Simulation summary

Q: What does DD-RSH-CAM give for molybdenum at the lead position in rock-salt PbSe (space group #225) (remark: this charge state isn't settled)?
A: The distance from the Mo atom to its nearest neighbour, Se (charge +1) is 2.65 Å and the displacement of the Mo atom from the lattice site (charge +1) is 0.01 Å.